DFT (PBEsol) gives Be$_{6}$S$_{5}$Te (Cm, monoclinic) a transverse speed of sound in a polycrystal of 4.415 km/s and an elastic Debye temperature of 585.1 K.
DFT (PBEsol) predicts that CoCu (P6$_{3}$/mmc, hexagonal) has a volume of 10.8 Å³ per atom.
DFT (PBEsol) gives Bi substituting for Te (BiTe) in hexagonal zinc telluride (P6$_{3}$mc, hexagonal) (1 of 18 replaced) (remark: doubtful) a net spin moment of the cell of 0.461 μB and a largest spin moment on one atom of 0.060 μB.
DFT (PBE) gives the (100) surface of WRuO4 (Cmmm) (10.2 Å film) a mean distance to the nearest neighbour of 1.928 Å, a distance between the film's outermost nuclei of 9.813 Å and a shortest distance between two atoms of 1.799 Å.
WC predicts that Si substituting for Sb in a sheet of BiSbTe3 (under +0.8% of biaxial strain in its plane, 25% Si) (remark: doubtful: the moment doesn't fit the electron count, so bands are partly filled on this k-mesh) has a net spin moment of the cell of 0.735 μB and a largest spin moment on one atom of 0.120 μB.
PBEsol+D3(BJ) gives the (010) surface of HgZn3S4 (Cm) (7.9 Å film) (remark: doubtful: it includes the strain energy of another functional's geometry) a surface energy of 0.67 J/m².
PBE+D3(BJ) predicts that Zn3CdO4 (Pm-3m) (remark: doubtful: it includes the strain energy of another functional's geometry) has an energy of mixing from CdO and ZnO in the Fm-3m structure of 92.13 meV/atom.
MACE-MPA-0 (machine-learned potential) gives ordered Sc$_{0.75}$Al$_{0.25}$N (P$\bar{4}$3m, cubic) an energy of mixing from AlN and ScN in the F-43m structure of 87.53 meV/atom.
DFT (r2SCAN) predicts that Sn substituting for Ge (SnGe) in GeTeTh (I4/mmm, tetragonal) (with 10% tin) has a lattice constant a of 4.244 Å, a lattice constant c of 18.46 Å, a mean distance from the doped site to its 8 nearest neighbours of 3.117 Å and a change in volume per atom of 0.983 %.
DFT (PBEsol) gives a neutral vacant Al site (VAl) (site 1 of 2) in Al$_{2}$GaP$_{3}$ (P3m1, trigonal) (24-atom supercell) a net spin moment of the cell of 1.083 μB and a largest spin moment on one atom of 0.165 μB.
DFT (PBE) gives P substituting for Ge (PGe) in CGe$_{3}$Si$_{4}$ (P$\bar{4}$3m, cubic) (1 of 12 replaced) a lattice constant a of 5.268 Å, a mean distance from the doped site to its 4 nearest neighbours of 2.333 Å and a change in volume per atom of -0.901 %.
DFT (LDA) predicts that CGeSiSn (Cm, monoclinic) has a calculated band gap of 0.00 eV.
DFT (PBEsol) predicts that ordered MgSe$_{0.5}$S$_{0.5}$ (P4/mmm, tetragonal) has a volume of 19.5 Å³ per atom.
DFT (r2SCAN) predicts that the (100) surface plane of Ag$_{2}$NiSn (P4/nmm, tetragonal) (6.2 Å thick film) has a calculated band gap of 0.00 eV.
DFT (PBE) predicts that Co$_{2}$Ge$_{3}$PdPtSi (Pm, monoclinic) has a mean distance from Si to its 6 nearest neighbours of 2.469 Å and a mean distance from Ge to its 6 nearest neighbours of 2.490 Å.
DFT (PBE) gives C substituting for N in Ti2NCl (P-6m2) (1 in 9) a substitution energy of 1.61 eV.